compound	method	remark	HTS − H_reactants at 298 K, single step [kJ mol⁻¹]
gas-phase reaction Al(iPr)Cl2 → AlHCl2 + propene	CCSD(T)//PBE0-D3(BJ)	the same calculation in ωB97M-V missed its lab check	152.2